Calculated properties

When Ti5CuNi2 (I4/mmm) is calculated with MACE-MPA-0 (machine-learned potential), the volume is 14 Å³/atom.

We ran r²SCAN+D3(BJ) on C4H12F4O2Se2Sn2 (P-1) (at 8 GPa) and found that its volume is 9 Å³/atom.

When NbCo3NiAg (R3m) (at 4 GPa) is calculated with PET-OMat-S (machine-learned potential), the volume is 13 Å³/atom.

We ran r2SCAN on Ta5Pd2 (I4/mmm) (+3.6% uniaxial strain along [100]) and found that its volume is 17 Å³/atom.

We ran PBEsol on Fe2CoMn3 (P2/m) (at 12 GPa) and found that its volume is 10 Å³/atom.

When W2NiAl3 (R-3m) is calculated with EAM (force field) (remark: doubtful: it relaxed to a cell whose proportions differ from the given one's by over 8%), the volume is 15 Å³/atom.

We ran r2SCAN on Sc4In3N7 (I4/mmm) and found that its volume is 12 Å³/atom.

We ran HSE06 on Zr2AuNiCu2In2 (P-4m2) and found that its volume is 17 Å³/atom.

We ran r2SCAN on GdLiS2 (R-3m) and found that its volume is 21 Å³/atom.

When Nb7Ni (R-3m) (-0.5% uniaxial strain along [11-20]) is calculated with r2SCAN, the volume is 17 Å³/atom.

When Na2H4InO4I (P4/nmm) is calculated with SevenNet-l3i5+D3(BJ) (machine-learned potential), the volume is 14 Å³/atom.

We ran OFR2 on Cu3Ga (Fm-3m) and found that its volume is 12 Å³/atom.